Task: estimate the r2SCAN+rVV10 result for the etch step *InCl2 + Cl2(g) → *InCl2-Cl + Cl (on 1 As and 1 In), where Cl is shared with In (Cl2 splitting its Cl-Cl bond; once the site has reacted with 2 Cl2) on clean In0.5Ga0.5As(110) (in-plane supercell area: 1.46 nm2) (remark: a surface atom is also pulled from its site; the alloy is an ordered stand-in; the reacting atom has left the lattice).
Answer: new In–Cl bond length in the product 2.41 Å